{"compound": "reduced-density amorphous InGaZnO4 (ρ = 4.75 g cm⁻³)", "system": "O atom (bonded to 2 Ga and 1 Zn; 2.64 Å from the defect) at interstitial H (charge -1; as H on metal; nearest metals Zn at 1.7 Å, In at 2.2 Å, In at 2.2 Å, Ga at 2.9 Å and In at 3.3 Å)", "method": "r²SCAN", "remark": "such values missed their lab check; a learned potential made the glass; usually not the lowest form at this charge; includes a lasting rearrangement of the glass", "quadrupole coupling C_Q of ¹⁷O [MHz]": 5.09, "field-gradient asymmetry η": 0.77}